First-principles data

formula; system; functional; remark; ∫(ρ↑ − ρ↓) dV over the atom's Voronoi cell [electrons]
monoclinic hafnium dioxide; Va_O–S_O center, charge -1, spin 1/2, on the O site with 3 Hf at a mean 2.08 Å and the O site with 3 Hf at a mean 2.08 Å, about C1 symmetry, nucleus: Hf with 6 O at 2.03 to 2.30 Å and 1 S at 3.32 Å, 3.87 Å from the atom with the most spin; DD-PBE0 on HSE06 geometries; this charge is never the stable one; -0.024